Calculated properties

r²SCAN run on AlCuV in P4/nmm finished: lattice constant a = 3.067 Å, lattice constant c = 8.435 Å, density = 5.923 g/cm³, mean distance to the nearest neighbour = 2.507 Å, shortest distance between two atoms = 2.435 Å